Calculations on O6Sr2TiZr [P4/mcc, no. 124] with rigid-ion Morse (force field) yield a bulk modulus K of 162 GPa.
Calculations on BaIP [Cc, no. 9] with PET-OMat-S (machine-learned potential) yield a bulk modulus K of 26 GPa.
Calculations on GeHfSi3Ti3 [Pm, no. 6] with PET-OMAD-S (machine-learned potential) yield a bulk modulus K of 141 GPa.
With GGA-PBEsol, we obtain for alpha-chromium a bulk modulus K of 285 GPa. Measurements on it find a bulk modulus of 160 GPa (298 K).
With GGA-PBE, we obtain for Ga2N3Y [P-3m1, no. 164] a bulk modulus K of 176 GPa.
Calculations on Fe2Pt3Co3 [P4mm] with MACE-MPA-0 (machine-learned potential) yield a bulk modulus K of 219 GPa.
Calculations on Ge2SnN4 [Cc] with PET-OMat-S (machine-learned potential) yield a bulk modulus K of 146 GPa.
Calculations on NiAgCu2 [R-3m] with MACE-MPA-0 (machine-learned potential) yield a bulk modulus K of 123 GPa.
Calculations on AgCd [Pm-3m] with PBEsol+D3(BJ) yield a bulk modulus K of 114 GPa.
Calculations on wurtzite gallium arsenide [P63mc, no. 186] with GFN1-xTB (tight binding) yield a bulk modulus K of 56 GPa. In the lab, GaAs (cubic, F-43m) shows a bulk modulus of 75 GPa.
Calculations on GeP7Zr4 [Pm, no. 6] with PET-MAD-S 1.6 (machine-learned potential) yield a bulk modulus K of 122 GPa.
With SevenNet-l3i5+D3(BJ) (machine-learned potential), we obtain for La5O9Sc [R3, no. 146] a bulk modulus K of 88 GPa.